DFT results

interface model of orthorhombic Hf0.5Zr0.5O2(100) on a-SiO2, O atom (bonded to 1 Zr at 2.05 Å, 2 Hf at 2.08 to 2.20 Å and 1 La at 2.73 Å; bonded to the added La; 2.8 Å into the orthorhombic Hf0.5Zr0.5O2 from the interface) at an O vacancy with 2 La in place of Zr and Hf beside it (charge 0; 0.8 Å into the orthorhombic Hf0.5Zr0.5O2 from the interface) in a stack by r²SCAN ΔSCF on HSE06 geometries (remark: atoms' shifts narrowly missed their lab check; one small model of the interface; the alloy is an ordered stand-in) → O 1s chemical shift relative to the same atom in the absence of the defect -0.47 eV
amorphous InGaO_x (In/Ga = 1/1), O atom (bonded to 2 In and 1 Ga at 1.84 to 2.12 Å), no defects, quench #8 by HSE06 on r²SCAN geometries (remark: such values missed their lab check; a learned potential made the glass) → ¹⁷O quadrupolar coupling constant C_Q 3.91 MHz